| compound | symmetry | theory | remark | ΔH<sub>mix</sub> relative to Hf<sub>3</sub>Te<sub>2</sub> (I4/mmm) and Hf<sub>3</sub>Se<sub>2</sub> (I4/mmm) [meV/atom] |
|---|---|---|---|---|
| Hf3 Se1 Te1 | Cmcm, #63 | LDA | doubtful: it includes the strain energy of another functional's geometry | 11.82 |